First-principles data

compound	case	method	remark	result
gaseous Cu(Me-amd)2	name: bis(N,N'-dimethylacetamidinato)copper	G0W0@ωB97X-D3(BJ)//ωB97X-D3(BJ)	not checked against measurements	IE of occupied level 31, numbered from the top with degenerate levels merged 15.8 eV; IE of occupied level 32, numbered from the top with degenerate levels merged 15.8 eV; IE of occupied level 33, numbered from the top with degenerate levels merged 16.0 eV; IE of occupied level 34, numbered from the top with degenerate levels merged 16.1 eV; IE of occupied level 35, numbered from the top with degenerate levels merged 16.9 eV; IE of occupied level 36, numbered from the top with degenerate levels merged 20.8 eV
gaseous Ru(NH2)(hfac)(CO)2	name: amidodicarbonyl(hexafluoroacetylacetonato)ruthenium	G0W0@ωB97X-D3(BJ)//ωB97X-D3(BJ)	not checked against measurements	IE of occupied level 31, numbered from the top with degenerate levels merged 32.8 eV; IE of occupied level 32, numbered from the top with degenerate levels merged 35.2 eV; IE of occupied level 33, numbered from the top with degenerate levels merged 38.4 eV; IE of occupied level 34, numbered from the top with degenerate levels merged 41.1 eV